{"formula": "adsorbate-free MgO(100)", "case": "ordered monolayer of the phosphonic acid C8H19O3P (R-PO(OH)2 → RPO3H* + H*, R = octyl, H* on a surface anion), 4.55 molecules per nm², 2 per cell", "xc": "rev-vdW-DF2", "remark": "protons moved, so the layer isn't quite the equation's product; the molecules pull a cation off the surface, and may etch it", "number of gauche bonds in the tails [per cell]": 0, "mean number of bonds to the surface [per molecule]": 3.5, "mean bond length from the molecule's O to the surface's Mg [Å]": 2.11}
{"formula": "clean silver (111) surface", "case": "ordered monolayer of the alkyne C10H18 (R-C≡CH → RCC* + ½ H2, R = octyl), 5.56 molecules per nm², 2 per cell", "xc": "rev-vdW-DF2", "number of gauche bonds in the tails [per cell]": 0, "mean number of bonds to the surface [per molecule]": 3, "mean bond length from the molecule's C to the surface's Ag [Å]": 2.28}
{"formula": "clean palladium (111) surface", "case": "ordered monolayer of the thiol C10H5F17S (R-SH → RS* + ½ H2, R = 1H,1H,2H,2H-perfluorodecyl), 2.54 molecules per nm², 1 per cell", "xc": "rev-vdW-DF2", "remark": "r2SCAN+rVV10's magnetism here may be an artefact", "number of gauche bonds in the tails [per cell]": 0, "mean number of bonds to the surface [per molecule]": 3, "mean bond length from the molecule's S to the surface's Pd [Å]": 2.43}